Computed values

amorphous HfO2 with 6.7 OH per nm², trichloro(cyclopentadienyl)hafnium adsorbed on a full inhibitor layer of aniline (bound by aniline + OH* → C6H6N* + H2O; 4.2 per nm²), less one molecule per cell,, 1.19 nm² cell
functional: optB88-vdW//r²SCAN+rVV10
remark: not checked against measurements; one patch of a glass that a learned potential made
molecular adsorption energy (negative if bound): -0.95 eV

clean TiN (100) facet, SiH3(NSi2H6) adsorbed on a full inhibitor layer of aniline (bound by aniline → C6H6N* + ½ H2; 4.5 per nm²), surface cell area 1.78 nm²
functional: r²SCAN+rVV10
remark: not checked against measurements; its electronic state is in doubt
molecular adsorption energy (negative if bound): -0.34 eV

methylated amorphous SiO2 (a model of SiOCH), with 2.8 Si-CH3 and 1.4 OH per nm², carrying the product of O-H* + Mo(MeCp)(CO)2(NO) → O-Mo(CO)2(NO)* + MeCpH, H2 adsorbed, surface cell area 1.45 nm²
functional: optB88-vdW//r²SCAN+rVV10
remark: not checked against measurements; one patch of a glass that a learned potential made; the slab may have a lower form
molecular adsorption energy (negative if bound): 0.00 eV

bare W(110), tetrakis(dimethylamido)hafnium adsorbed on a full inhibitor layer of tris(dimethylamino)(methyl)silane (bound by SiMe(NMe2)3 → SiC5H15N2* + C2H6N*; 1.3 per nm²), 1.48 nm² cell
functional: rev-vdW-DF2//r²SCAN+rVV10
remark: not checked against measurements; the inhibitors move aside, over an unknown barrier
molecular adsorption energy (negative if bound): -0.80 eV